DFT results

According to HSE06 hybrid DFT, the (1 1 1) surface of Ti₃Te (titanium telluride) (Pm3̄m, #221) (14.1 Å film) has a calculated band gap of 0.00 eV. At the MGGAC level, the (1 0 0) surface of Sc₂Co₂Zn intermetallic (Immm, #71) (9.8 Å film) shows a calculated band gap of 0.00 eV. According to HSE06 hybrid DFT, the (100) surface of Ti3Sn (I4/mmm) (6.0 Å film) has a calculated band gap of 0.00 eV. According to HSE06 hybrid DFT, Hf₄C₂AsSe (P6̄m2, #187) has a calculated band gap of 0.00 eV. At the DFT (PBEsol) level, Ga6Al4As3NP6 (C2) shows a calculated band gap of 0.97 eV. According to HSE06 hybrid DFT, Sr₂Pb₄I₅Br₇ (Pm, #6) has a calculated band gap of 3.09 eV. According to DD-r2SCANH, Pb₂HgO₂Cl₂ (C2/m, #12) has a calculated band gap of 3.94 eV. According to HSE06 hybrid DFT, AuCuSeS₃(0 0 1) (P2₁/m, #11) (15.3 Å film) has a calculated band gap of 1.27 eV. At the DFT (PBEsol) level, Sc3As2S (C2/m) shows a calculated band gap of 0.00 eV. As measured, ZrSe2 (phase not stated) has a band gap of 1.2 eV (single crystal, 298 K, indirect, E perpendicular to c, optical transmission). At the HSE06+D3(BJ) level, ZrSe₂ (zirconium selenide) (R3̄m, #166) shows a calculated band gap of 0.59 eV. At the HSE06 hybrid DFT level, Ga₂Al₃As₂Sb₃(112̄0) (R3m, #160) (6.3 Å film) shows a calculated band gap of 0.68 eV. At the HSE06 hybrid DFT level, the (0 1 0) surface of MgSc₃Zn intermetallic (Cmcm, #63) (9.5 Å film) shows a calculated band gap of 0.00 eV. At the HSE06 hybrid DFT level, the (1 1 0) surface of Pd₅Ag₄Zn intermetallic (P4/mmm, #123) (4.0 Å film) shows a calculated band gap of 0.00 eV. According to HISS, the (1 0 1) surface of Fe₃Pt₂Pd intermetallic (P4/mmm, #123) (10.4 Å film) has a calculated band gap of 0.00 eV. At the DFT-LDA level, the (1 0 0) surface of WRhNi₆ intermetallic (I4/mmm, #139) (7.3 Å film) shows a calculated band gap of 0.00 eV. At the HISS level, the (1 1 0) surface of Ti₂MoSb (titanium molybdenum antimonide) (P4/mmm, #123) (12.0 Å film) shows a calculated band gap of 0.00 eV. According to DFT (PBEsol), the (0001) surface of Ca3Mg4 (P63/m) (13.6 Å film) has a calculated band gap of 0.00 eV. According to r2SCAN meta-GGA, Ag₂HgO₄ (silver mercury oxide) (I4₁/a, #88) has a calculated band gap of 0.89 eV. At the HLE16 level, K₃BAs₂(1 1 0) (C2/c, #15) (6.3 Å film) shows a calculated band gap of 1.81 eV. According to HISS+SOC, a (100) thin film of K₂CaBr₄ (potassium calcium bromide) (about 12 Å thick (on the ordered crystal's own axes), with Cl for the outermost Br) has a calculated band gap of 5.79 eV. At the HSE06@PBE level, CsAg₂Br₃ (cesium silver bromide) (Cmcm, #63) shows a calculated band gap of 3.33 eV. According to HISS, the (0 1 0) surface of La₃Bi₇ intermetallic (Cmmm, #65) (13.1 Å film) has a calculated band gap of 0.00 eV. Experiment gives TlGaSe2 (monoclinic, C2/c) a band gap of 1.95 eV (indirect). According to GW (G₀W₀@PBE), TlGaSe2 (I4/mcm) has a calculated band gap of 1.07 eV. According to DFT (PBEsol), the (112̄0) surface of RbK₃Na₂As₂ (rubidium potassium sodium arsenide) (P3m1, #156) (13.3 Å film) (remark: doubtful: the gap is so narrow that the bands may be crossed or inverted) has a calculated band gap of 0.05 eV.